* clean (001)-oriented monoclinic HfO₂ surface, surface Hf atom (bonded to 5 O, and to F of the adsorbate; 0.9 Å below the adsorbate-free surface's top heavy atom) beside intact adsorbed CHF3, 0.95 nm⁻² coverage: PBEsol ΔSCF on r2SCAN+rVV10 geometries (remark: its lab check passed, but had no case like this; the surface is metastable, as it has a lower form; its calibration, in a metal, may not carry over; a bond of the surface opens; less sure for a transition metal in a compound) BE(Hf 4f7/2) relative to E_vac of the surface prior to adsorption (single-line experimental calibration) 21.70 eV